First-principles data

We ran HSE06 + transition-state theory with r²SCAN prefactors on interstitial H in amorphous In-Zn-O with an In/Zn atomic ratio of 1/2 (N = 156 atoms, sample 3) (remark: a learned potential made the glass; the activation energy is too high, to judge by measurements) and found that its log10 of the defect diffusivity in cm²/s, charge +1, 100 °C is -20.1, its log10 of the defect diffusivity in cm²/s, charge +1, 200 °C is -15.9, its log10 of the defect diffusivity in cm²/s, charge +1, 300 °C is -13.2 and its log10 of the defect diffusivity in cm²/s, charge +1, 400 °C is -11.2.